Ca6Pd5 (#12), Cu_Pd (site 1 of 3), 1 out of 15; PBEsol; electronic DOS in a window of about ±0.4 eV centered on the Fermi energy: 0.396 states/eV per atom
Ga5N3SeS2 (#25); HSE06; calculated E_gap: 0.00 eV
rock-salt SnTe (#225), Cr_Sn, 1 out of 16; PBEsol; total spin magnetic moment of the cell: 4 Bohr magnetons; largest local spin magnetic moment μ_spin: 3.790 Bohr magnetons
Ti2TaMo2(0001) surface (#166), 4.6 Å slab; PBEsol; work function Φ: 3.72 eV
ordered PtS0.25Se1.25Te0.5 (#156); OFR2; electronic DOS in a window of about ±0.4 eV centered on the Fermi energy: 0.309 states/eV per atom
Ti4NiAg (#123); HSE06; V/N: 15.8 Å³/atom
ordered TaAs0.4P0.6 (#187), Ge_As, 1 out of 6; HSE06; electronic DOS in a window of about ±0.4 eV centered on the Fermi energy: 0.191 states/eV per atom
La3ZnO (#74); HSE06; electronic DOS in a window of about ±0.4 eV centered on the Fermi energy: 0.523 states/eV per atom
MgIn2SnAs4 (I-42m), Ca substituting for Mg, 1 in 4; r²SCAN; lattice parameter along the a axis: 6.157 Å; unit-cell edge length c: 12.07 Å; mean distance between the dopant and its 4 nearest neighbours: 2.800 Å; change in average atomic volume: 1.928 %
TiNi2Si6 (#164), neutral V_Si (next to 1 Ni, 3 Si and 3 Ti), 36-atom supercell, elemental reference states; OFR2 (remark: doubtful: it includes the strain energy of another functional's geometry); E_form: 1.11 eV
Ca6Pd5Ag (#65); PBEsol (remark: without LO-TO splitting); highest-frequency Γ mode without LO–TO splitting: 244 cm⁻¹
Co2PtNi9 (P4/mmm); PBEsol+DMFT; max. long-lived d moment (PM state): 1.400 Bohr magnetons; largest equal-time local magnetic moment of any d shell: 1.790 Bohr magnetons
Au2SnBi(100) surface (#59), 8.8 Å slab; WC; work function Φ: 4.27 eV
Sc2IrInO8 (Cmmm), neutral Sc vacancy, 24-atom cell; HSEsol; electronic DOS in a window of about ±0.4 eV centered on the Fermi energy: 0.237 states/eV per atom
Rh8CoNi (#10); OFR2; calculated E_gap: 0.00 eV
Na2SVO4F3 (P-1), neutral Na vacancy (next to 2 F and 5 O), 44-atom cell; r2SCAN+rVV10; calculated max. energy gap near E_F: 1.081 eV; calculated gap between the highest occupied and lowest unoccupied levels: 0.000 eV
RhCo8(100) surface (#139), 11.2 Å slab; SevenNet-0 (machine-learned potential); specific surface energy: 2.45 J/m^2
LaTeO4F (#12), neutral V_Te, 28-site supercell; mTASK; total spin magnetic moment of the cell: 2 Bohr magnetons; largest local spin magnetic moment μ_spin: 0.888 Bohr magnetons
LiLa2O3H (Immm), (010) surface, 5.6 Å film; N12-SX; calculated E_gap: 2.60 eV
CuAlTe2 (I-42d), Ir substituting for Cu, 1 in 8; MACE-MPA-0+D3(BJ) (machine-learned potential); substitution energy: 1.70 eV
IrGe2(110) surface (#225), 16.7 Å slab; r2SCAN+SOC (remark: doubtful: it includes the strain energy of another functional's geometry); specific surface energy: 1.12 J/m^2
Ni2Ga2Al, (11-20) slab, ca. 8 Å thick, in the ordered crystal's own setting, outermost Al sites occupied by Si; LDA; electronic DOS in a window of about ±0.2 eV centered on the Fermi energy: 0.426 states/eV per atom
SrMg4AgZn2 (R-3m); PBEsol; electronic DOS in a window of about ±0.4 eV centered on the Fermi energy: 0.431 states/eV per atom; shear modulus (VRH average): 19.19 GPa; modulus of elasticity (Hill average): 49.07 GPa; elastic stiffness coefficient c11: 79.78 GPa; elastic stiffness coefficient c12: 26.98 GPa; elastic stiffness coefficient c13: 23.46 GPa
alpha-Zr2N2S(11-20) surface, 3.6 Å slab; PBEsol; IP: 4.70 eV